Computed values

## Sr4ZnO5 (#29)
DFT-r2SCAN results
cell volume per atom: 16 Å³/atom